DFT results

We ran r2SCAN on Al3CrRu4 [#139] and found that its intensity reflection coefficient at 450 nm is 60 %, its intensity reflection coefficient at 550 nm is 61 %, its intensity reflection coefficient at 633 nm is 63 % and its intensity reflection coefficient at 650 nm is 63 %.

We ran r2SCAN+rVV10 shifted to the HSE06 gap on C10H7F2N3O [#2] and found that its static refractive index n(0) is 1.75, its electronic dielectric constant is 3.06, its index of refraction at 589 nm is 1.79, its long-wavelength refractive-index anisotropy is 0.343, its refractive-index anisotropy at 589 nm is 0.395 and its Abbe's number is 22.